Task: estimate the rev-vdW-DF2 result for the reaction BBB* → B2* + B* on Si-terminated MnP-type RhSi(011) (axes b < a < c).
Answer: B–B separation in the transition state of the bond undergoing scission 2.34 Å, transition-state imaginary-mode wavenumber with immobile slab atoms, sign dropped 115 cm^-1, net Bader charge on the adsorbate in the activated complex -1.30 e and zero-point energy contribution to the forward activation barrier -0.01 eV